Computed values

Compound; Case; Functional; Length of the shortest adsorbate-to-surface Br-Cu bond [Å]; Length of the shortest adsorbate-to-surface Ge-Cu bond [Å]
Cu(111) with adsorbed GeBr4 and no other surface species or termination layer; coverage 1.14 per nm², reacted: split into GeBr2 (on Cu) and 2 × Br (on Cu), 2 Br-Ge bonds opened; r2SCAN+rVV10; 2.49; 2.37